1. Ta5Sn (Cmmm): r2SCAN calculated density 15.38 g/cc, ΔE vs. competing phases 40 meV/atom, cohesive energy (E_coh) 7.16 eV/atom, N(E_F) 0.56 per eV per atom
2. orthorhombic Ga₂HfPd (No. 62): r2SCAN calculated density 10.78 g/cc, ΔE vs. competing phases -5 meV/atom, cohesive energy (E_coh) 4.70 eV/atom, N(E_F) 0.14 per eV per atom
3. suzukiite (BaO₇Si₂V): r2SCAN+U calculated density 4.07 g/cc, ΔE vs. competing phases -11 meV/atom [experiment: BaO7Si2V (suzukiite, Ama2): density 4.03 g/cm³ (from X-ray cell; natural, contains about 3.2% SrO)]
4. monoclinic Fe₇Li₅O₁₂ (No. 10): r2SCAN+U calculated density 4.58 g/cc, ΔE vs. competing phases 24 meV/atom
5. hetaerolite (Mn₂O₄Zn): r2SCAN+U calculated density 5.24 g/cc, ΔE vs. competing phases -14 meV/atom [experiment: density 5.18 g/cm³ (hetaerolite)]
6. NdTiBi3 (Pbcm): r2SCAN+rVV10 calculated density 9.74 g/cc, ΔE vs. competing phases -5 meV/atom, N(E_F) 0.43 per eV per atom
7. tetragonal CeO₈SrV₂ (No. 119): r2SCAN+U+rVV10 calculated density 4.44 g/cc
8. monoclinic Br₃Li₆N (No. 14): r2SCAN calculated density 2.77 g/cc, ΔE vs. competing phases 17 meV/atom, cohesive energy (E_coh) 3.05 eV/atom
9. Ag3PO4 (P-43n): r2SCAN calculated density 6.37 g/cc, ΔE vs. competing phases 12 meV/atom, cohesive energy (E_coh) 4.14 eV/atom [experiment: density 6.37 g/cm³]
10. C15b Laves phase Cu₄MgSn: r2SCAN calculated density 7.73 g/cc, ΔE vs. competing phases -23 meV/atom, cohesive energy (E_coh) 3.54 eV/atom, N(E_F) 0.14 per eV per atom
11. cubic B₆Co₂₁W₂ (No. 225): r2SCAN calculated density 9.85 g/cc, ΔE vs. competing phases 23 meV/atom, cohesive energy (E_coh) 5.39 eV/atom, N(E_F) 0.76 per eV per atom
12. hexagonal CsMo₃Se₃ (No. 176): r2SCAN calculated density 5.91 g/cc, ΔE vs. competing phases -64 meV/atom, cohesive energy (E_coh) 4.47 eV/atom [experiment: density 6.15 g/cm³ (X-ray density)]